crystal & system & method & binding energy of occupied level 1 counted down from the HOMO, degenerate levels counted once [eV] & binding energy of occupied level 2 counted down from the HOMO, degenerate levels counted once [eV] & binding energy of occupied level 3 counted down from the HOMO, degenerate levels counted once [eV] & binding energy of occupied level 4 counted down from the HOMO, degenerate levels counted once [eV] & binding energy of occupied level 5 counted down from the HOMO, degenerate levels counted once [eV] \\
\hline
gaseous AsH2(NH2) & name: aminoarsine & G0W0@ωB97X-D3(BJ)//ωB97X-D3(BJ) & 10.1 & 10.1 & 13.1 & 14.1 & 16.8 \\